Computed values

formula; case; functional; remark; Co 2p3/2 core-level shift with respect to the substrate line [eV]; initial-state term of ΔE_B(Co 2p3/2) relative to the substrate line [eV]; final-state (screening) contribution to the Co 2p3/2 binding energy shift from the substrate line [eV]
bare Co(0001) slab; "surface Co atom (bonded to 9 Co, and to O of the adsorbate; 0.1 Å above the adsorbate-free surface's top heavy atom) beside intact adsorbed H2O, 1.19 nm⁻² coverage"; r2SCAN ΔSCF on r2SCAN+rVV10 geometries; about the mean of a spin-split line; -0.11; -0.17; 0.06